DFT results

At the RPBE//rev-vdW-DF2 level, the reaction Co(iPr-amd)2* → Co(iPr-amd)* + iPr-amd* on Co/Si-terminated CoSi(100) precovered with 10.2 H per nm² (1.56 nm² cell, iPr-amd: N,N'-diisopropylacetamidinate) (remark: the clean surface was searched harder than the layer; only an estimate, as no saddle converged; may be bound too weakly, as this method favours another spin; the clean surface's value is doubtful; it binds differently on the clean surface; the top lies below the separated reactants or products) shows a transition-state energy relative to that on the clean surface, both referenced to the gas phase of 1.75 eV.